compound & case & method & remark & energetically favored charge state with the Fermi level at the top of the valence band of amorphous InGaZnO4 [e] & defect charge state with the Fermi level at the conduction band edge of amorphous InGaZnO4 [e] \\
\hline
oxygen vacancy near the a-SiO2/a-InGaZnO4 interface & 4.2 Å into the amorphous InGaZnO4 from interface 1, at a site bonded to 1 Ga + 2 In & TASK & one site in one model; shallow levels aren't counted; a nearby site is lower; a lower state of another sort isn't counted; a lower structure may be missing & 2 & 0.00 \\